Computed values

MnRuGe in P63/mmc was studied in r2SCAN meta-GGA (remark: doubtful), where its heat of formation equals -0.25 eV per atom.
Within GGA-PBEsol, MgZn₃Hg₂Te₆ in C2, no. 5 is found to have a heat of formation of -0.36 eV per atom.